Calculated properties

- 4H-SiC in P63mc, Nb on C's site, 4H polytype, quasi-cubic (k) C site, charge +1, Nb relaxed off the site, no free-carrier scattering, 1e20 defects/cm³: PBEsol (partly with r2SCAN force constants) + T-matrix and Boltzmann transport (remark: the same calculation in r2SCAN missed its lab check on dopants that give free carriers; from a small supercell, whose images affect the defect strongly) ⟨τph-def⁻¹⟩ at 2 THz (mass difference only) 0.85 ns⁻¹, ⟨τph-def⁻¹⟩ at 3 THz (mass difference only) 6.2 ns⁻¹, ⟨τph-def⁻¹⟩ at 4 THz (mass difference only) 38 ns⁻¹, ⟨τph-def⁻¹⟩ at 6 THz (mass difference only) 310 ns⁻¹, ⟨τph-def⁻¹⟩ at 8 THz (mass difference only) 78 ns⁻¹, ⟨τph-def⁻¹⟩ at 12 THz (mass difference only) 72 ns⁻¹